First-principles data

When a surface O atom (bonded to 3 Ru, and to Si of the adsorbate; 0.2 Å above the adsorbate-free surface's top heavy atom) beside intact adsorbed Si2Cl6 on Ru(0001) surface with a 1/4 ML p(2×2) oxygen adlayer in hcp hollow sites (θ = 0.99 nm⁻²) is calculated with r2SCAN+rVV10 (remark: at best metastable, as a reacted form is lower), the O-Ru bond length (min) is 2.11 Å, the max. O-Ru bond distance is 2.17 Å and the O–Si bond length to the adsorbate is 1.78 Å.